DFT results

Calculations on an isolated system of one neutral zinc atom and one neutral lutetium atom (lowest state found, impact parameter b = 0, vs. E_cm) with scalar-relativistic ωB97M-V (remark: not checked against measurements) yield a distance of closest approach (at 1 eV) of 2.272 Å, a distance of closest approach (at 3 eV) of 2.029 Å, a distance of closest approach (at 10 eV) of 1.679 Å, a distance of closest approach (at 30 eV) of 1.381 Å, a distance of closest approach (at 100 eV) of 1.097 Å and a distance of closest approach (at 300 eV) of 0.864 Å. Calculations on polar orthorhombic (Pca21) HfO2 with Mg on 3.12% of the cation sites and compensating vacancies on 1.56% of the O sites (film orientation (001), -3% biaxial strain, Hf31MgO63 simulation cell, one quasi-random structure) with r2SCAN (remark: not checked against measurements) yield a lattice constant a of 5.082 Å, a lattice constant b of 4.877 Å and a lattice constant c of 5.170 Å. With HSE06 on r2SCAN geometries, we obtain for an H atom (neighbours Zn at 1.78 Å (which has 3 O), Zn at 1.85 Å (5 O), In at 2.28 Å (5 O); nearest O at 2.83 and 2.92 Å) at an O vacancy holding one H (charge +1; as H on metal; the missing O was bonded to 2 In and 2 Zn; nearest metals Zn at 2.0 Å, Zn at 2.0 Å, In at 2.1 Å, Zn at 3.2 Å and Ga at 3.3 Å) in amorphous phase of InGaZnO4 (270 K/ps quench) (remark: such values missed their lab check, which had only other elements; a learned potential made the glass; includes a lasting rearrangement of the glass) a quadrupole coupling C_Q of ²H of 0.040 MHz and a field-gradient asymmetry η of 0.64. With r2SCAN molecular dynamics, we obtain for a primary Hf recoil in hafnia (monoclinic baddeleyite structure, axes a < b < c, β = 99°, bonded to 7 O, 192-atom cell at 0 K, kicked along [1 0.27 -0.19], 39° from pointing at a bonded neighbour, on a line that passes 0.9 Å from the O atom 4.3 Å ahead) a greatest kinetic energy of any other atom (after a recoil of 35.7 eV) of 2.2 eV. Calculations on the etch step (*Si)2(*SiH)SiF + HF(g) → (*Si)2SiF2 + *SiH2 (HF breaking the Si-Si dimer bond; doped with P; P in place of a subsurface Si, two bonds from the site) on H-Si(100) surface (2×1, 1 H on each dimer atom) (1.18 nm² surface cell) with r2SCAN+rVV10 (remark: not checked against measurements; a state is metallic, and so sensitive to the k-mesh; for very heavy doping, and the dopant's effect is uncertain by about 0.1 eV) yield a reaction energy (from the separated reactants to the product) of -1.41 eV. With CCSD(T)//ωB97X-D3(BJ), we obtain for vapor-phase YH2(NH2) splitting into neutral YH2 and NH2 fragments (remark: not checked against measurements) a bond dissociation energy at 0 K of 4.42 eV. Calculations on monoclinic ZrO2 (P21/c) alloyed with Lu and Ta at 3.12% and 3.12% of the metal sites, respectively (cell and ions relaxed to zero stress, single Zr30LuTaO64 SQS cell) with HSE06 on r2SCAN+rVV10 geometries (remark: not checked against measurements) yield a calculated band gap (counting any defect levels) of 5.13 eV. Calculations on an isolated pair of neutral H and Ge atoms (lowest electronic state found, classical scattering by the repulsive part of the potential, Ge striking H at rest, by laboratory energy) with scalar-relativistic r2SCAN (remark: not checked against measurements) yield a nuclear stopping cross section (at 7305 eV) of 166 eV Å², a nuclear stopping cross section (at 21916 eV) of 218 eV Å², a nuclear stopping cross section (at 73054 eV) of 261 eV Å² and a nuclear stopping cross section (at 219161 eV) of 245 eV Å². Calculations on randomly distributed substitutional F on Ir sites in cubic IrAl [Pm-3m] (defect-to-lattice-site ratio 2.8:100, corresponding to 6% of the iridium positions) with r2SCAN on PBEsol geometries (remark: many defects may have changed form on relaxing) yield a rough share of the projected density of states at the Fermi level (on Ir) of 94 %, a rough share of the projected density of states at the Fermi level (on Al) of 4 % and a rough share of the projected density of states at the Fermi level (on F) of 2 %. Calculations on a single Al adatom on one layer of pseudomorphic Al on Ru(0001) with PBEsol (remark: not checked against measurements; the added element's arrangement is assumed) yield a hopping diffusion barrier in the easiest direction of 0.211 eV. With r2SCAN+rVV10, we obtain for a gain peak (mostly the As-H stretch of AsH2 bonded to Ge) in the infrared difference spectrum (after less before, reacting groups only, field normal to the surface, 20 cm-1 line width) of the step AsH3(g) → AsH2* + H* (at two bonded surface atoms (bare Ge and bare Ge)) on otherwise H-terminated Ge(110) (cell area 1.4 nm²) (remark: the product may have lower forms) a harmonic wavenumber of 2193 cm-1. Calculations on gaseous Ta(SiMe3)F3 (name: trifluoro(trimethylsilyl)tantalum) with ωB97M-V//ωB97X-D3(BJ) (remark: not checked against measurements) yield an adiabatic ionization energy of 6.61 eV.